Calculated properties

According to r2SCAN meta-GGA, bcc Mo Σ5 (310)[001] symmetrical tilt grain boundary with Sn impurity (one Mo atom replaced by solute per 0.78 nm² of GB, 2.1 Å from the boundary plane) (remark: this method missed its lab check) has an E_seg relative to a substitutional site in bulk Mo (negative if bound) of -0.29 eV.

At the r2SCAN meta-GGA level, Mn at the Mo(110)/TiN(111) coincidence interface with Ti-terminated TiN (on the highest-compression Mo site, 1 solute per 0.98 nm², 14:13 surface-cell ratio, 0.8° in-plane rotation, TiN under 0.2% and -2.7% strain) (remark: not checked against measurements; an idealized interface, with no sites tried inside the TiN) shows an E_seg relative to a substitutional site in bulk Mo (negative if bound) of 0.14 eV.